Computed values

In2Si2O7 (space group C2/m), +1.5% biaxial strain in the (100) plane by PBE+D3(BJ) => calculated energy band gap 2.45 eV
hexagonal gallium(II) sulfide, (0001) plane strained biaxially by +4.5% by PBE+D3(BJ) => elastic strain energy 31.88 meV per atom, average of the two in-plane principal stresses (tension taken as positive) 5.032 GPa
Sr₂ZrPbO₆ (space group Amm2) by PBE0 => calculated energy band gap 2.70 eV
Ru4Ge3Si (space group R3), -2% biaxial strain in the (11-20) plane by GGA-PBE => unit-cell edge length c 8.166 angstrom, mass density 9.691 g/cm3, avg. NN distance rNN 2.426 angstrom, distance from germanium to the closest atom in its first coordination shell 2.434 angstrom, longest center-to-vertex distance in the Ge coordination polyhedron 3.094 angstrom, strain component in the direction normal to (112̄0) 1.528 %
CoAgCu (space group P3m1), -4.5% biaxial strain in the (0001) plane, other dimensions held by EAM (force field) => elastic strain energy 58.18 meV per atom, average of the two in-plane principal stresses (tension taken as positive) -16.78 GPa
MoCu2Al (space group F-43m) by GGA-PBEsol => electronic DOS in a window of about ±0.2 eV centered on the Fermi energy 0.915 states/eV per atom, mean Fermi velocity ⟨vF⟩ 2.581 10⁵ m/s, spin polarization near EF 14.80 %, maximum site-projected spin moment 0.829 μB
IrS2 (space group Pa-3) by r²SCAN => calculated energy band gap 0.00 eV; vs experiment: IrS2 (Pnma): optical gap = 0.9 eV (300 K, direct)
Sc3In2N5 (space group I4/mmm) by GGA-PBE => G_Hill 119.3 GPa, Hill-averaged Young's modulus 293.4 GPa, c11 363.5 GPa, c12 66.53 GPa, c13 119.6 GPa